With rev-vdW-DF2, we obtain for the elementary step CH2N* + * → CH2* + N* on Ni2Al3(10-11) with Al termination (remark: a structure isn't fully relaxed) a C-N separation at the saddle point for the dissociating bond of 2.39 Å, an abs(ν_imag) at the TS, rigid slab of 248 cm-1, a net Bader charge of the adsorbate at the transition state of -2.91 e and a ZPE difference between transition state and initial state of -0.11 eV.
Calculations on CH3CH(CH3)NC(CH3)N(ads) → CH3CH(CH3)NCCH3(ads) + N(ads) on Al/Cu-terminated θ-CuAl2(101) with rev-vdW-DF2 (remark: the surface itself rearranges) yield a C-N separation at the saddle point for the dissociating bond of 1.96 Å, an abs(ν_imag) at the TS, rigid slab of 350 cm-1, a net Bader charge of the adsorbate at the transition state of -2.70 e and a ZPE difference between transition state and initial state of -0.07 eV.
Calculations on the reaction CNH2* → NH2* + C* on Mo/Si-terminated tetragonal MoSi2(110) with rev-vdW-DF2 yield a C-N separation at the saddle point for the dissociating bond of 2.22 Å, an abs(ν_imag) at the TS, rigid slab of 361 cm-1, a net Bader charge of the adsorbate at the transition state of -2.14 e and a ZPE difference between transition state and initial state of -0.12 eV.